Computed values

compound & space group & case & theory & remark & result \\
\hline
Sc3SiS2 & Immm & +1% biaxial strain in the (001) plane & HSE06 hybrid DFT & - & calculated band gap 0.00 eV \\
monoclinic HfSnO$_4$ & Pm & - & HSEsol & doubtful: the cells may differ in a second way, such as a distortion that only some of them made, so their differences needn't come from the stated change & calculated smallest direct gap 3.966 eV; hole mass (harmonic mean over directions) 1.288 m_e \\